When e + PCl$_2$(SH) → SH + PCl$_2$+ + 2e (dissociative ionization, gas phase) is calculated with PBE0-D3(BJ)//ωB97X-D3(BJ) (remark: not checked against measurements), the thermochemical threshold at 0 K is 11.31 eV. We ran r2SCAN-D4//ωB97X-D3(BJ) on the gas-phase dissociative electron attachment e⁻ + HfH2F → HfHF⁻ + H (remark: not checked against measurements; a structure keeps a stray imaginary mode) and found that its thermochemical threshold at 0 K is 2.55 eV. We ran ωB97M-V//ωB97X-D3(BJ) on the gas-phase dissociative electron attachment e⁻ + InMe2(OSiMe3) → InMe(OSiMe3) + CH3⁻ (remark: not checked against measurements) and found that its thermochemical threshold at 0 K is 2.64 eV. When the HfOF + F⁻ channel of DEA to gaseous HfOF$_2$ is calculated with r2SCAN-D4//ωB97X-D3(BJ) (remark: not checked against measurements), the thermochemical threshold at 0 K is 3.02 eV. When the gas-phase dissociative ionization e⁻ + ZrCpH2 → ZrCpH⁺ + H + 2 e⁻ is calculated with r2SCAN-D4//ωB97X-D3(BJ) (remark: not checked against measurements), the thermochemical threshold at 0 K is 8.88 eV. We ran ωB97M-V//ωB97X-D3(BJ) on free-electron attachment to gas-phase Zr(SH) producing the atomic zirconium anion and neutral SH (remark: not checked against measurements; a ground state's spin is unsure; an atom's spin-orbit lowering may be too small; the neutral has a lower form) and found that its thermochemical threshold at 0 K is 3.12 eV. When the gas-phase dissociative ionization e⁻ + Si(NH2)(NMe2)3 → Si(NH2)(NMe2)2 + NMe2⁺ + 2 e⁻ is calculated with PBE0-D3(BJ)//ωB97X-D3(BJ) (remark: not checked against measurements; a ground state's spin is unsure; the ion is taken intact, though it has a lower isomer), the thermochemical threshold at 0 K is 12.69 eV. We ran B2GP-PLYP-D3(BJ)//ωB97X-D3(BJ) on dissociative electron capture by gaseous TiOCl$_2$ to give TiOCl⁻ and atomic chlorine (remark: not checked against measurements) and found that its thermochemical threshold at 0 K is 3.28 eV.